{"compound": "MgBe2H6", "space_group": "P21", "method": "DFT (r2SCAN)", "remark": "the crystal is unstable", "H2 release energy [eV per molecule]": 0.23}